With B3LYP-D4/C-PCM, we obtain for the third transition state in the aqueous cleavage of the Y-O bond of Y(OH)2(H2O)-OSi(OH)3 (a cluster model of a silicate of Y) by H2O2 (keeping its O-O bond) (3 further explicit waters, etchant at 1 mol/L, a path on which the metal first binds the new group; at this point: 2 H transfers) a d(Y–O) for the bond to the leaving group of 2.403 Å and an imaginary frequency (absolute value) of 1073 cm⁻¹. Calculations on a gain peak (mostly the antisymmetric Si-H stretch of SiH3 bonded to Si) in the infrared difference spectrum (after less before, reacting groups only, field normal to the surface, 20 cm-1 line width) of the step Si2H6(g) → Si2H5* + H* (at the two atoms of one dimer (bare Si and bare Ge)) on otherwise hydrogen-saturated 2×1 silicon (001) surface (2.4 nm² cell) with r²SCAN+rVV10 (remark: the product may have lower forms) yield a vibrational frequency in the harmonic approximation of 2211 cm⁻¹. Calculations on wurtzite AlN with Ca on 8.33% of the cation sites and Si on 8.33% of the cation sites ((0001) film at -1% biaxial strain, one quasi-random Al40Ca4Si4N48 cell, single domain) with r²SCAN+rVV10 (remark: not checked against measurements) yield a C$_{11}$ of 371 GPa, a C$_{12}$ of 145 GPa, a C$_{13}$ of 113 GPa, a C$_{33}$ of 357 GPa and a C$_{44}$ of 100 GPa. With r²SCAN on HSE06 geometries, we obtain for an O-vacancy complex (O$_\text{C}$–V$_\text{C}$) in carbon (space group Fd-3m) (charge -1, spin 3/2, about Cs symmetry, nucleus: C with 3 C at 1.49 to 1.50 Å, 4.23 Å from the atom with the most spin, mean of 3 alike) (remark: the ground state is unsure) a spin density integrated over the atom's Voronoi cell of 0.523 electrons. Calculations on Hf(NMe2)4 adsorbed on AlN(0001), with NH2 on three in four of the top Al atoms and NH3 on the rest (coverage 1.00 per nm², intact) with ωB97M-V//r²SCAN+rVV10 (remark: not checked against measurements; the slab has an unscreened polarization field) yield a binding energy to the surface (negative if bound) of -0.86 eV. With r²SCAN ΔSCF, we obtain for a-In–Ga–Zn–O with cation ratio In:Ga:Zn = 1:3:2 (defect-free, quenched sample 5) (remark: such values missed their lab check; a learned potential made the glass) a Δ(ΔBE) vs. crystalline In$_{2}$O$_{3}$ (mean O 1s BE minus mean In 3d BE) of 0.26 eV, an offset of the mean oxygen 1s minus gallium 2p binding-energy difference from the crystalline beta-Ga$_{2}$O$_{3}$ value of -0.21 eV and a Δ(ΔBE) vs. crystalline ZnO (mean O 1s BE minus mean Zn 2p BE) of -0.27 eV. Calculations on the reaction HfCl4 → HfCl3* + Cl* at a full inhibitor layer of butanethiol (bound by BuSH → C4H9S* + ½ H2; 5.7 per nm²), less one molecule per cell, on clean (0001) surface of ruthenium (1.57 nm² cell) with r²SCAN+rVV10 (remark: not checked against measurements; the top may be a constrained point on the way into the layer) yield an apparent barrier (transition state vs. separated reactants) of 0.18 eV and a ΔE$_{TS}$, inhibited minus uninhibited surface, each at its best site of 3.00 eV. Calculations on substitutional V on the Al site at the (111) intrinsic stacking fault in aluminium (space group Fm-3m) with r²SCAN (remark: not checked against measurements; the reference site may not be converged) yield a ΔE$_{seg}$ (site adjacent to the fault plane, nearest position, negative = segregation favored) of -0.003 eV and an E$_{seg}$ at the most stable site near the fault, negative for binding of -0.026 eV. Calculations on the P21/c monoclinic phase of Hf$_{0.5}$Zr$_{0.5}$O$_{2}$ with Ba dopants on 6.25% of cation sites and Ta co-dopants on 12.5% (stress-free, one quasi-random Hf13Zr13Ta4Ba2O64 cell) with GGA-PBEsol (remark: not checked against measurements) yield a mean electronic dielectric constant of 5.22. Calculations on an isolated 0.43 nm thick (001) slab of titanium disilicide (space group Fddd) (with a the shortest axis and c the longest, 2 atomic layers, 300 K, current along [100]) with PBEsol on rescaled r²SCAN geometries (remark: not checked against measurements) yield a ballistic conductance per unit width of 4.80 G₀/nm, a G$_{ballistic}$/A of 0.876 ×10¹⁵ S/m², a specific ballistic conductance (G/A) divided by its bulk value of 1.30 and a conductivity ratio σ/σ$_{bulk}$ assuming equal, constant relaxation times of 0.960. Calculations on an In atom (bonded to 6 O; 2.62 Å from the defect) at an O vacancy holding two H (charge +2; as one H on metal and a hydroxyl; the missing O was bonded to 2 In and 2 Ga; nearest metals Ga at 2.0 Å, In at 2.2 Å, Ga at 2.2 Å, In at 2.7 Å and Ga at 3.4 Å) in In-Ga-O in the amorphous phase (In:Ga at. ratio 3:1) with r²SCAN (remark: not checked against measurements; a learned potential made the glass; without the cell's charged background, about 0.2 eV higher per unit of positive charge; with the core hole its sign may differ) yield an In 1s BE shift (initial state only) vs. mean In BE of the defect-free film of 0.09 eV and an initial-state chemical shift of the In 1s XPS binding energy from the same atom's defect-free value of 0.38 eV. With rev-vdW-DF2//r²SCAN+rVV10, we obtain for the reaction O-H* + Sn(OMe)4 → O-Sn(OMe)3* + MeOH (first ligand exchange) on wurtzite-phase ZnO(0001) ALD starting surface with 5.6 bridging hydroxyls (OH) per nm² (1.08 nm² cell) (remark: r2SCAN+rVV10 missed its lab check on barriers; the polar slab has an unscreened field) an apparent activation energy (TS relative to the separated reactants) of -2.20 eV and an E$_{a}$,rev (from adsorbed products) of 0.07 eV.